Simulation summary

crystal  system  theory  remark  result
gaseous SbCl3(thf)  name: trichloro(tetrahydrofuran)antimony  CCSD(T)//ωB97X-D3(BJ)  not checked against measurements  vertical ionisation energy (VIE) 9.84 eV; adiabatic ionization potential 9.06 eV; vertical EA 0.08 eV; adiabatic electron affinity (anion is a weakly bound complex of fragments) 1.64 eV; anion VDE (anion is a weakly bound complex of fragments) 3.68 eV
gaseous WO2(OtBu)2  name: bis(tert-butoxo)dioxotungsten  PBE0-D3(BJ)//ωB97X-D3(BJ)  not checked against measurements; an electronic state is unsure  vertical ionisation energy (VIE) 9.94 eV
gaseous Sc(OH)(OiPr)2  name: hydroxodiisopropoxoscandium  r²SCAN-D4//ωB97X-D3(BJ)  not checked against measurements  vertical ionisation energy (VIE) 8.50 eV; adiabatic ionization potential 8.39 eV; adiabatic electron affinity 0.42 eV; vertical electron detachment energy of the anion 0.64 eV
gaseous VCl3(NiPr2)  name: trichloro(diisopropylamido)vanadium  ωB97M-V//ωB97X-D3(BJ)  not checked against measurements; spin-contaminated  vertical ionisation energy (VIE) 8.54 eV; vertical electron detachment energy of the anion 3.41 eV
gaseous Zr(tBu)(OMe)3  name: (tert-butyl)trimethoxozirconium  B2GP-PLYP-D3(BJ)//ωB97X-D3(BJ)  not checked against measurements  vertical ionisation energy (VIE) 7.53 eV; adiabatic ionization potential 6.76 eV
gaseous MoCl5(hmds)  name: (bis(trimethylsilyl)amido)pentachloromolybdenum  ωB97M-V//ωB97X-D3(BJ)  not checked against measurements  vertical ionisation energy (VIE) 9.65 eV
gaseous Sb(SMe)3  name: tris(methanethiolato)antimony  CCSD(T)//ωB97X-D3(BJ)  not checked against measurements  vertical ionisation energy (VIE) 8.45 eV; adiabatic ionization potential 8.04 eV; adiabatic electron affinity 0.79 eV; vertical electron detachment energy of the anion 1.97 eV
gaseous Se(OiPr)2  name: diisopropoxoselenium  B2GP-PLYP-D3(BJ)//ωB97X-D3(BJ)  not checked against measurements  vertical ionisation energy (VIE) 8.28 eV; adiabatic ionization potential 7.74 eV; adiabatic electron affinity 0.84 eV; vertical electron detachment energy of the anion 2.85 eV